β-Si3N4(0001) slab terminated by 6.0 NH2 and 6.0 NH per square nanometer of surface, surface N atom (bonded to H and Si, and to Ti of the adsorbate; donating an H bond to N; 0.1 Å above the adsorbate-free surface's top heavy atom) beside the adsorbed product of the step N-H* + Ti(NMe2)4 → N-Ti(NMe2)3* + HNMe2, coverage 0.67 per nm²
functional: r2SCAN on r2SCAN+rVV10 geometries
remark: the product may have lower forms
ground-state Bader charge of N: -1.76 e
q_Bader(N) with the core hole (hole charge included): -1.46 e

low-cristobalite SiO2 (101) facet terminated by single silanols at 4.9/nm², N atom (in a molecule with no bond to the surface; bonded to 2 C and Sn) of intact adsorbed Sn(NMe2)4, coverage 0.61 per nm²
functional: r2SCAN on r2SCAN+rVV10 geometries
ground-state Bader charge of N: -1.30 e
q_Bader(N) with the core hole (hole charge included): -1.20 e
Bader electrons gained by the adsorbate upon core-hole creation (overestimates the charge transfer): 0.08